Calculated properties

Cd2SnGeP4 [I-4], +3.6% biaxial strain in the (100) plane, other dimensions held; PBEsol (remark: without LO-TO splitting); highest optical phonon frequency at Γ: 325 1/cm
rhombohedral In₂MgSiO₆ [R3, no. 146]; r2SCAN; low-frequency dielectric constant: 12.2
triclinic HgAsAlSeTe₃ [P1, no. 1]; mBEEF; formation energy from the elements: -0.26 eV atom⁻¹
tetragonal GaSnCu₂P₄ [I-4, no. 82], on the lattice of Cu2SnSiP4; HSE06; calculated E_gap: 0.00 eV
CsAg2RhF6 [R-3]; LDA; electron effective mass: 0.53 mₑ
monoclinic Cu₃Ti₂ [C2/m, no. 12], on the lattice of Ti2Pd3; PBEsol; near-Fermi-level density of states (DOS, window half-width ≈ 0.2 eV): 1.227 states/eV per atom; ħω_p (directional average): 2.873 eV; product of resistivity and electron mean free path, averaged over directions: 12.68 10⁻¹⁶ Ω m²
cubic NiCr₄AgTe₈ [F-43m, no. 216]; HSE06 (remark: doubtful); net magnetic moment μ: 0.74 μ_B/atom
NbSi3C4 [P3m1]; r2SCAN; near-Fermi-level density of states (DOS, window half-width ≈ 0.2 eV): 0.297 states/eV per atom
hexagonal SnInLi₆ [P-6m2, no. 187], on the lattice of Mg6InSn; PBEsol; near-Fermi-level density of states (DOS, window half-width ≈ 0.2 eV): 0.460 states/eV per atom
monoclinic PtSn₂S₄Se₂ [C2/m, no. 12], +0.5% biaxial strain in the (100) plane; evGW@r²SCAN; calculated Eg (direct): 2.166 eV
trigonal Bi₂FeBa₃O₉ [P-3m1, no. 164]; AM05; net magnetic moment μ: 0.28 μ_B/atom
trigonal Cd₂MgS₃ [P-3m1, no. 164], -0.5% biaxial strain in the (0001) plane; HSE06; calculated Eg (direct): 2.507 eV
trigonal SnNb₂Se₆ [P-3m1, no. 164]; r²SCAN+rVV10+SOC; formation energy from the elements: -0.75 eV atom⁻¹
monoclinic ZnPb₅S₅Te [Cm, no. 8]; r2SCAN; electron effective mass: 0.44 mₑ
trigonal W₃TaTi₂ [P3m1, no. 156]; r²SCAN+D3(BJ)+SOC; near-Fermi-level density of states (DOS, window half-width ≈ 0.2 eV): 0.965 states/eV per atom
Zr2MoAu [Fm-3m], +2% biaxial strain in the (001) plane; r2SCAN; lowest zone-center optical phonon frequency (negative if imaginary): 116.8 1/cm
rhombohedral CdMg₄Te₅ [R3m, no. 160]; HSE06; calculated E_gap: 2.56 eV
rhombohedral Pd₅Ge [R32, no. 155]; SCAN+rVV10; cell volume per atom: 14.5 Å3/atom
tetragonal InTlK₂Cl₈ [I-4, no. 82], at 1 GPa; DD-r²SCANH; calculated E_gap: 5.78 eV
tetragonal AlGa₂TlAs₄ [I-42m, no. 121]; PBEsol; formation energy from the elements: -0.21 eV atom⁻¹
tetragonal Sn₂CdBeAs₄ [I-42m, no. 121]; MGGAC; hole effective mass (harmonic mean over directions): 0.208 mₑ
rhombohedral barium bismuthate, +2.25% biaxial strain in the (11-20) plane, other dimensions held; PBEsol (remark: doubtful: the cells may differ in a second way, such as a distortion that only some of them made, so their differences needn't come from the stated change); lowest zone-center optical phonon frequency (negative if imaginary): 47.94 1/cm
tetragonal AlB₂P₂As [I-4m2, no. 119]; AM05 (remark: doubtful); electron effective mass: 0.38 mₑ
tetragonal Ga₂CuAsS₂ [I-4m2, no. 119]; N12; formation energy from the elements: -0.45 eV atom⁻¹
tetragonal Al₄V₂Y [I4/mmm, no. 139], on the lattice of YNb2Al4; HSE06; near-Fermi-level density of states (DOS, window half-width ≈ 0.2 eV): 0.421 states/eV per atom
NaAgS [F-43m]; PBEsol; lowest zone-center optical phonon frequency (negative if imaginary): 102.4 1/cm
Zn2PbO4 [Fd-3m]; PBEsol; bulk modulus K: 151 GPa
trigonal Mg₂SrPAs [P3m1, no. 156]; GW (G₀W₀@HSE06); calculated E_gap: 2.35 eV
TiNb4AlC2 [P-6m2]; TM; near-Fermi-level density of states (DOS, window half-width ≈ 0.2 eV): 0.802 states/eV per atom
monoclinic CuK₂F₂Br₂ [C2/m, no. 12]; r2SCAN (remark: without LO-TO splitting); highest optical phonon frequency at Γ: 533 1/cm
SiCl3 [R-3], at 8 GPa; HSE06+D3; volume strain εV: -32.87 %
InPO2 [R-3m]; HSE06; formation energy from the elements: -0.81 eV atom⁻¹